Within r2SCAN, Hf6Zr2N in Fm-3m, cubic is found to have a per-atom electron population of the occupied Hf(5d) states of 2.9, an EF-referenced center of mass of the occupied Hf 5d partial DOS of -1.64 eV, a per-atom electron population of the occupied Zr(4d) states of 3.1, an EF-referenced center of mass of the occupied Zr 4d partial DOS of -1.33 eV, a per-atom electron population of the occupied N(2p) states of 4.1 and an EF-referenced center of mass of the occupied N 2p partial DOS of -5.14 eV.
NbAgZn2 in P4/mmm, tetragonal was studied in r2SCAN, where its per-atom electron population of the occupied Nb(4d) states equals 4.8, its EF-referenced center of mass of the occupied Nb 4d partial DOS equals -1.99 eV, its per-atom electron population of the occupied Ag(4d) states equals 9.9, its EF-referenced center of mass of the occupied Ag 4d partial DOS equals -5.26 eV, its per-atom electron population of the occupied Zn(3d) states equals 10 and its EF-referenced center of mass of the occupied Zn 3d partial DOS equals -7.52 eV.
Y2MoO6 in C2/c was studied in r2SCAN, where its per-atom electron population of the occupied Y(4d) states equals 1.1, its occupied Y 4d band centre relative to the VBM equals -2.87 eV, its per-atom electron population of the occupied Mo(4d) states equals 3.3, its occupied Mo 4d band centre relative to the VBM equals -5.05 eV, its per-atom electron population of the occupied O(2p) states equals 4.8 and its occupied O 2p band centre relative to the VBM equals -2.70 eV.
CaPdCu4 in P-6m2, hexagonal was studied in r2SCAN, where its per-atom electron population of the occupied Pd(4d) states equals 9.6, its EF-referenced center of mass of the occupied Pd 4d partial DOS equals -3.23 eV, its per-atom electron population of the occupied Cu(3d) states equals 9.8 and its EF-referenced center of mass of the occupied Cu 3d partial DOS equals -2.94 eV.
Within r2SCAN, Y5Ni3 in P63/mcm, hexagonal is found to have a per-atom electron population of the occupied Y(4d) states of 2.1, an EF-referenced center of mass of the occupied Y 4d partial DOS of -1.73 eV, a per-atom electron population of the occupied Ni(3d) states of 8.9 and an EF-referenced center of mass of the occupied Ni 3d partial DOS of -1.92 eV.
Within r2SCAN+rVV10, CsK2PtO2 in Pnnm, orthorhombic is found to have a per-atom electron population of the occupied Cs(5p) states of 5.9, an occupied Cs 5p band centre relative to the VBM of -9.79 eV, a per-atom electron population of the occupied K(3p) states of 5.9, an occupied K 3p band centre relative to the VBM of -14.39 eV, a per-atom electron population of the occupied Pt(5d) states of 8.6 and an occupied Pt 5d band centre relative to the VBM of -2.70 eV.
C8H12Cl4FeN6 in P-1 was studied in r2SCAN+rVV10, where its per-atom electron population of the occupied H(1s) states equals 0.5, its occupied H 1s band centre relative to the VBM equals -8.33 eV, its per-atom electron population of the occupied Cl(3p) states equals 5.7 and its occupied Cl 3p band centre relative to the VBM equals -2.91 eV.
C13H17N3O4 in P-1 was studied in r2SCAN+rVV10, where its per-atom electron population of the occupied C(2p) states equals 2.7, its occupied C 2p band centre relative to the VBM equals -5.60 eV, its per-atom electron population of the occupied H(1s) states equals 0.7, its occupied H 1s band centre relative to the VBM equals -5.93 eV, its per-atom electron population of the occupied O(2p) states equals 4.5 and its occupied O 2p band centre relative to the VBM equals -3.72 eV.
Within r2SCAN+rVV10, C19H18O in C2, monoclinic is found to have a per-atom electron population of the occupied C(2p) states of 2.9, an occupied C 2p band centre relative to the VBM of -4.43 eV, a per-atom electron population of the occupied H(1s) states of 0.7, an occupied H 1s band centre relative to the VBM of -5.13 eV, a per-atom electron population of the occupied O(2p) states of 4.6 and an occupied O 2p band centre relative to the VBM of -2.91 eV.
Fe14RuIr in Cmmm, orthorhombic was studied in r2SCAN, where its per-atom electron population of the occupied Fe(3d) states equals 6.7, its EF-referenced center of mass of the occupied Fe 3d partial DOS equals -2.45 eV, its per-atom electron population of the occupied Ru(4d) states equals 7.5, its EF-referenced center of mass of the occupied Ru 4d partial DOS equals -2.60 eV, its per-atom electron population of the occupied Ir(5d) states equals 8.1 and its EF-referenced center of mass of the occupied Ir 5d partial DOS equals -3.41 eV.
Within r2SCAN+U, CuSnF6 in C2/c is found to have a per-atom electron population of the occupied F(2p) states of 5.6 and an occupied F 2p band centre relative to the VBM of -2.80 eV.
MgWIr2 in P4/mmm, tetragonal was studied in r2SCAN, where its per-atom electron population of the occupied W(5d) states equals 4.9, its EF-referenced center of mass of the occupied W 5d partial DOS equals -3.40 eV, its per-atom electron population of the occupied Ir(5d) states equals 8.1 and its EF-referenced center of mass of the occupied Ir 5d partial DOS equals -3.08 eV.
Within r2SCAN, Hf2Ni4GaAl in P-3m1, trigonal is found to have a per-atom electron population of the occupied Hf(5d) states of 3.0, an EF-referenced center of mass of the occupied Hf 5d partial DOS of -2.55 eV, a per-atom electron population of the occupied Ni(3d) states of 8.8, an EF-referenced center of mass of the occupied Ni 3d partial DOS of -2.13 eV, a per-atom electron population of the occupied Ga(4s) states of 1.2 and an EF-referenced center of mass of the occupied Ga 4s partial DOS of -7.28 eV.
Within r2SCAN+U, CoPtF6 in R-3, rhombohedral is found to have a per-atom electron population of the occupied Co(3d) states of 7.1, an occupied Co 3d band centre relative to the VBM of -2.19 eV, a per-atom electron population of the occupied Pt(5d) states of 7.4, an occupied Pt 5d band centre relative to the VBM of -3.46 eV, a per-atom electron population of the occupied F(2p) states of 5.6 and an occupied F 2p band centre relative to the VBM of -4.04 eV.
Within r2SCAN+rVV10, C7H3OClF2 in P-1, triclinic is found to have a per-atom electron population of the occupied C(2p) states of 2.6, an occupied C 2p band centre relative to the VBM of -5.01 eV, a per-atom electron population of the occupied H(1s) states of 0.7, an occupied H 1s band centre relative to the VBM of -5.47 eV, a per-atom electron population of the occupied O(2p) states of 4.5 and an occupied O 2p band centre relative to the VBM of -3.85 eV.
Within r2SCAN, Cr4AlSiC2 in P-6m2, hexagonal is found to have a per-atom electron population of the occupied Cr(3d) states of 5.1, an EF-referenced center of mass of the occupied Cr 3d partial DOS of -2.77 eV, a per-atom electron population of the occupied Al(3p) states of 2.2, an EF-referenced center of mass of the occupied Al 3p partial DOS of -3.81 eV, a per-atom electron population of the occupied Si(3p) states of 2.7 and an EF-referenced center of mass of the occupied Si 3p partial DOS of -4.50 eV.
Within r2SCAN, Lu3Co11B4 in P6/mmm, hexagonal is found to have a per-atom electron population of the occupied B(2p) states of 2.7 and an EF-referenced center of mass of the occupied B 2p partial DOS of -4.21 eV.
Within r2SCAN, Zr2Ni3CuIn2 in P3m1, trigonal is found to have a per-atom electron population of the occupied Zr(4d) states of 3.1, an EF-referenced center of mass of the occupied Zr 4d partial DOS of -2.30 eV, a per-atom electron population of the occupied Ni(3d) states of 8.8, an EF-referenced center of mass of the occupied Ni 3d partial DOS of -1.93 eV, a per-atom electron population of the occupied Cu(3d) states of 9.7 and an EF-referenced center of mass of the occupied Cu 3d partial DOS of -3.47 eV.
Within r2SCAN, Zr2ZnP in P21/m, monoclinic is found to have a per-atom electron population of the occupied Zr(4d) states of 3.4, an EF-referenced center of mass of the occupied Zr 4d partial DOS of -2.01 eV, a per-atom electron population of the occupied Zn(3d) states of 9.9, an EF-referenced center of mass of the occupied Zn 3d partial DOS of -7.62 eV, a per-atom electron population of the occupied P(3p) states of 3.9 and an EF-referenced center of mass of the occupied P 3p partial DOS of -4.27 eV.
La2PtCu3Sn4 in P-4m2, tetragonal was studied in r2SCAN, where its per-atom electron population of the occupied Cu(3d) states equals 9.7, its EF-referenced center of mass of the occupied Cu 3d partial DOS equals -3.33 eV, its per-atom electron population of the occupied Sn(5s) states equals 1.4, its EF-referenced center of mass of the occupied Sn 5s partial DOS equals -7.67 eV, its per-atom electron population of the occupied Sn(5p) states equals 2.9 and its EF-referenced center of mass of the occupied Sn 5p partial DOS equals -3.01 eV.
Within r2SCAN, Ca2AgGa3Al4 in P-4m2, tetragonal is found to have a per-atom electron population of the occupied Ag(4d) states of 9.7, an EF-referenced center of mass of the occupied Ag 4d partial DOS of -5.69 eV, a per-atom electron population of the occupied Ga(4s) states of 1.1, an EF-referenced center of mass of the occupied Ga 4s partial DOS of -7.04 eV, a per-atom electron population of the occupied Ga(4p) states of 2.7 and an EF-referenced center of mass of the occupied Ga 4p partial DOS of -3.15 eV.
Within r2SCAN, Sc4Pd2Zn5 in P2/m, monoclinic is found to have a per-atom electron population of the occupied Sc(3d) states of 2.0, an EF-referenced center of mass of the occupied Sc 3d partial DOS of -1.85 eV, a per-atom electron population of the occupied Pd(4d) states of 9.3, an EF-referenced center of mass of the occupied Pd 4d partial DOS of -3.79 eV, a per-atom electron population of the occupied Zn(3d) states of 10 and an EF-referenced center of mass of the occupied Zn 3d partial DOS of -7.29 eV.
La3MgPt8 in R3m, rhombohedral was studied in r2SCAN, where its per-atom electron population of the occupied La(5d) states equals 2.3, its EF-referenced center of mass of the occupied La 5d partial DOS equals -3.33 eV, its per-atom electron population of the occupied La(4f) states equals 0.2, its EF-referenced center of mass of the occupied La 4f partial DOS equals -2.51 eV, its per-atom electron population of the occupied Pt(5d) states equals 8.9 and its EF-referenced center of mass of the occupied Pt 5d partial DOS equals -3.46 eV.
K2MnCl2F2 in I4/mmm, tetragonal was studied in r2SCAN+U, where its per-atom electron population of the occupied F(2p) states equals 5.8 and its occupied F 2p band centre relative to the VBM equals -3.77 eV.
Within r2SCAN, Li2PoS3 in P21/c is found to have a per-atom electron population of the occupied Po(6p) states of 2.9, a per-atom electron population of the occupied S(3p) states of 4.9 and an occupied S 3p band centre relative to the VBM of -1.85 eV.
Within r2SCAN, Ca3Cr2H12 in P-3m1, trigonal is found to have a per-atom electron population of the occupied Cr(3d) states of 4.9, an occupied Cr 3d band centre relative to the VBM of -1.03 eV, a per-atom electron population of the occupied H(1s) states of 1.4 and an occupied H 1s band centre relative to the VBM of -2.20 eV.
YFe2SiC in Cmcm, orthorhombic was studied in r2SCAN, where its per-atom electron population of the occupied Y(4d) states equals 2.2, its per-atom electron population of the occupied Fe(3d) states equals 6.8, its EF-referenced center of mass of the occupied Fe 3d partial DOS equals -2.77 eV, its per-atom electron population of the occupied Si(3p) states equals 3.1, its EF-referenced center of mass of the occupied Si 3p partial DOS equals -3.74 eV and its per-atom electron population of the occupied C(2p) states equals 3.3.
LiCaYS3 in C2/m, monoclinic was studied in r2SCAN, where its per-atom electron population of the occupied Y(4d) states equals 1.8, its per-atom electron population of the occupied S(3p) states equals 5.1 and its occupied S 3p band centre relative to the VBM equals -1.81 eV.
Zr6FeRh5 in Cmmm was studied in r2SCAN, where its per-atom electron population of the occupied Zr(4d) states equals 2.9, its EF-referenced center of mass of the occupied Zr 4d partial DOS equals -2.86 eV, its per-atom electron population of the occupied Fe(3d) states equals 6.8, its EF-referenced center of mass of the occupied Fe 3d partial DOS equals -1.95 eV, its per-atom electron population of the occupied Rh(4d) states equals 8.3 and its EF-referenced center of mass of the occupied Rh 4d partial DOS equals -3.28 eV.
Within r2SCAN+U, TlBa2PuO6 in C2/m is found to have a per-atom electron population of the occupied Pu(6d) states of 1.8, an occupied Pu 6d band centre relative to the VBM of -3.75 eV, a per-atom electron population of the occupied Pu(5f) states of 4.7, an occupied Pu 5f band centre relative to the VBM of -2.45 eV, a per-atom electron population of the occupied O(2p) states of 4.8 and an occupied O 2p band centre relative to the VBM of -2.59 eV.
Cu2MnCl5 in Cm, monoclinic was studied in r2SCAN+U+rVV10, where its per-atom electron population of the occupied Cu(3d) states equals 9.6, its EF-referenced center of mass of the occupied Cu 3d partial DOS equals -1.78 eV, its per-atom electron population of the occupied Mn(3d) states equals 5.2, its EF-referenced center of mass of the occupied Mn 3d partial DOS equals -3.50 eV, its per-atom electron population of the occupied Cl(3p) states equals 5.6 and its EF-referenced center of mass of the occupied Cl 3p partial DOS equals -3.54 eV.
Mn4Zn5Ga2 in P2/m, monoclinic was studied in r2SCAN, where its per-atom electron population of the occupied Mn(3d) states equals 5.7, its EF-referenced center of mass of the occupied Mn 3d partial DOS equals -2.97 eV, its per-atom electron population of the occupied Zn(3d) states equals 10, its EF-referenced center of mass of the occupied Zn 3d partial DOS equals -7.64 eV, its per-atom electron population of the occupied Ga(4s) states equals 1.3 and its EF-referenced center of mass of the occupied Ga 4s partial DOS equals -7.26 eV.